Calculated properties

formula; case; theory; remark; result
α-cristobalite SiO₂ (101) with silanol number αOH = 4.9 nm⁻² (single silanols); "Si atom (in C4H11O2Si; bonded to 2 O and C, and to O of the surface) of the adsorbed product of the step O-Si(nPr)(OMe)2* + H2O → O-Si(nPr)(OH)(OMe)* + MeOH (earlier: Si(nPr)(OMe)3 binds at O-H and loses OMe as MeOH), coverage 0.61 per nm²"; PBEsol ΔSCF on r2SCAN+rVV10 geometries; "not checked against measurements; the product may have lower forms"; core-level Si 2p3/2 binding-energy shift (relative to Si bonded to 3 O and C in gaseous Si(nPr)(OMe)3) 0.60 eV
pristine (0001) facet of α-phase Al₂O₃; Si atom (bonded to 3 O of the surface) of reacted SiF2 (split into Si (on O) and 2 × F (on Al)), coverage 0.73 per nm²; r2SCAN ΔSCF on r2SCAN+rVV10 geometries; "not checked against measurements; other products may be lower"; "ΔBE(Si 2p3/2) vs. gas-phase SiF₂ (reference Si bonded to 2 F) -3.75 eV; Si 2p3/2 initial-state shift vs. Si bound to 2 F in SiF₂(g) -1.60 eV; final-state component ΔE_final of the Si 2p3/2 shift from Si bonded to 2 F in SiF₂ gas -2.15 eV"